Calculated properties

1. Ru-In compound RuIn3 (space group No. 136): optB88-vdW computed band gap 0.22 eV
2. SnGe5N8 (space group R-3m): r2SCAN (remark: doubtful: it includes the strain energy of another functional's geometry) energy of formation 0.02 eV/atom
3. Ga2AlSb3 (gallium aluminum antimonide) (space group No. 8): PET-OMat-S (machine-learned potential) energy of formation -0.14 eV/atom
4. TaVSe5 (space group I4mm), at 1.5 GPa: LDA volume 34.5 Å³/atom
5. CSi3O8 (space group No. 156): MACE-MPA-0+D3(BJ) (machine-learned potential) (remark: without LO-TO splitting) top optical phonon 1343 cm-1
6. HfGeSi4N8 (space group No. 160), under biaxial strain of -2% in the (10-10) plane: PBE0@PBE computed band gap 3.49 eV
7. Ga2B2AsPSb2 (space group Pm): PBE computed band gap 0.00 eV
8. Dy2O2Te (dysprosium oxytelluride) (space group No. 139), (001) in-plane biaxial strain of +1.5%, no out-of-plane cell relaxation: PBE net moment 1.98 μB/atom